First-principles data

Task: estimate the r2SCAN result for InGaZnO4 (R3m) with Nb on 11.1% of the In sites (1.4×10²¹ cm⁻³) (crystal with Ga and Zn in separate layers, periodic array of neutral dopants, at the undoped r2SCAN lattice, site symmetry m, no spin-orbit coupling) (remark: not checked against measurements; another form is close in energy, and other methods may prefer it).
Answer: mean energy of the lowest majority-spin Nb d level in the conduction band (above the valence band edge) 2.38 eV, bottom of the lowest majority-spin Nb d level in the conduction band (above the valence band edge) 2.25 eV, top of the lowest majority-spin Nb d level in the conduction band (above the valence band edge) 2.42 eV, fractional occupation of the lowest-energy majority-spin Nb d level in the CB 100 % and share on Nb of the lowest majority-spin Nb d level in the conduction band 72 %

Q: What does r2SCAN give for InGaZnO4 (R3m) with Nb on 11.1% of the Zn sites (1.4×10²¹ cm⁻³) (crystal with Ga and Zn in separate layers, periodic array of neutral dopants, at the undoped r2SCAN lattice, no spin-orbit coupling) (remark: not checked against measurements)?
A: The mean energy of the lowest majority-spin Nb d level in the conduction band (above the valence band edge) is 3.26 eV, the bottom of the lowest majority-spin Nb d level in the conduction band (above the valence band edge) is 3.18 eV, the top of the lowest majority-spin Nb d level in the conduction band (above the valence band edge) is 3.42 eV, the fractional occupation of the lowest-energy majority-spin Nb d level in the CB is 91 % and the share on Nb of the lowest majority-spin Nb d level in the conduction band is 76 %.

Q: What does TASK on r2SCAN geometries give for the P63mc phase of ZnO incorporating 2.6×10²¹ Nb atoms per cm³ in place of 6.25% of its Zn atoms (neutral dopants arranged periodically, fixed undoped r2SCAN cell, without spin-orbit interaction) (remark: not checked against measurements)?
A: The mean energy of the lowest majority-spin Nb d level in the conduction band (above the valence band edge) is 2.65 eV, the bottom of the lowest majority-spin Nb d level in the conduction band (above the valence band edge) is 2.53 eV, the top of the lowest majority-spin Nb d level in the conduction band (above the valence band edge) is 2.76 eV, the fractional occupation of the lowest-energy majority-spin Nb d level in the CB is 100 % and the share on Nb of the lowest majority-spin Nb d level in the conduction band is 78 %.

Q: What does LAK on r2SCAN geometries give for β-Ga2O3 (C2/m) with substitutional Nb_Ga at a concentration of 3.2×10²¹ cm⁻³ (8.33% of Ga sites) (neutral dopant in a periodic supercell, site coordinated by 6 O, undoped r2SCAN lattice parameters, Cs site symmetry, without SOC) (remark: not checked against measurements; dopant states pin the Fermi level, so the carrier count is an estimate)?
A: The mean energy of the lowest majority-spin Nb d level in the conduction band (above the valence band edge) is 4.02 eV, the bottom of the lowest majority-spin Nb d level in the conduction band (above the valence band edge) is 3.93 eV, the top of the lowest majority-spin Nb d level in the conduction band (above the valence band edge) is 4.08 eV, the fractional occupation of the lowest-energy majority-spin Nb d level in the CB is 90 % and the share on Nb of the lowest majority-spin Nb d level in the conduction band is 80 %.

Task: estimate the TASK on r2SCAN geometries result for β-Ga2O3:Nb (C2/m, [Nb] = 9.5×10²⁰ cm⁻³, on 2.5% of Ga sites) (neutral dopant in a periodic supercell, site coordinated by 6 O, undoped r2SCAN lattice parameters, Cs site symmetry, without SOC) (remark: not checked against measurements; its carriers are neither clearly free nor bound).
Answer: mean energy of the lowest majority-spin Nb d level in the conduction band (above the valence band edge) 4.68 eV, bottom of the lowest majority-spin Nb d level in the conduction band (above the valence band edge) 4.63 eV, top of the lowest majority-spin Nb d level in the conduction band (above the valence band edge) 4.72 eV, fractional occupation of the lowest-energy majority-spin Nb d level in the CB 64 % and share on Nb of the lowest majority-spin Nb d level in the conduction band 72 %

Q: What does r2SCAN give for crystalline InGaZnO4 (R3m) at a substitutional Nb doping level of 3.1×10²¹/cm³ (Ga-site fraction 25%) (Ga/Zn layer-ordered crystal, periodic neutral dopants on Cs sites, pristine r2SCAN cell, no SOC) (remark: not checked against measurements; another form is close in energy, and other methods may prefer it; dopant states pin the Fermi level, so the carrier count is an estimate)?
A: The mean energy of the lowest majority-spin Nb d level in the conduction band (above the valence band edge) is 2.85 eV, the bottom of the lowest majority-spin Nb d level in the conduction band (above the valence band edge) is 2.77 eV, the top of the lowest majority-spin Nb d level in the conduction band (above the valence band edge) is 2.95 eV, the fractional occupation of the lowest-energy majority-spin Nb d level in the CB is 100 % and the share on Nb of the lowest majority-spin Nb d level in the conduction band is 75 %.